[OFR2] CoTiB2 (P21/c, no. 14): mean density of states in a window of roughly ±0.4 eV centred on E_F = 0.567 states/eV per atom
[LDA] In2B4PSb5 (P3m1), +0.75% biaxial strain in the (0001) plane: mean density of states in a window of roughly ±0.4 eV centred on E_F = 0.343 states/eV per atom